First-principles data

Y2Co2Se5 in Cm was studied in r²SCAN+rVV10, where its magnetic moment per atom equals 0.00 Bohr magnetons per atom.
AlMn₃LaN₄ in P2/m was studied in r²SCAN, where its magnetic moment per atom equals 0.01 Bohr magnetons per atom.